## Ru(10-10) slab with a single Mg-for-Ru substitution at 0.7 Å depth
rev-vdW-DF2 results
vertical position of Mg above the clean surface's outermost atoms: -0.27 Å
deviation of the magnesium atom from the regular lattice position: 0.41 Å
distance between Mg and the closest Ru atom: 2.66 Å
Bader net atomic charge Q(Mg): 1.43 e
greatest distance moved by a host atom: 0.12 Å